Calculated properties

| Compound | Symmetry | Theory | Conduction-band effective mass [m_0] |
|---|---|---|---|
| KAcSn2Se4 | I4/mmm | mBJ | 0.15 |